First-principles data

BaAgScSeS2 (Cmcm) by DFT (r2SCAN) → scandium electric field gradient (V$_{zz}$) 1.68 ×10²¹ V/m², scandium electric field gradient (EFG) asymmetry parameter 0.24, magnitude of e²qQ/h at the Sc site 8.96 MHz, highest pure quadrupole resonance frequency of scandium 1.91 MHz, selenium electric field gradient (V$_{zz}$) 4.66 ×10²¹ V/m², selenium electric field gradient (EFG) asymmetry parameter 0.45
C$_{34}$H$_{28}$Cl$_{4}$Cu$_{2}$N$_{2}$O$_{8}$ (P$\bar{1}$) by r2SCAN+rVV10 → minimum hydrogen–carbon bond distance d$_{min}$ 1.08 Å, minimum carbon–oxygen bond distance d$_{min}$ 1.26 Å, minimum nitrogen–carbon bond distance d$_{min}$ 1.33 Å, distance between nearest carbon atoms 1.39 Å, minimum carbon–chlorine bond distance d$_{min}$ 1.78 Å, minimum copper–oxygen bond distance d$_{min}$ 1.96 Å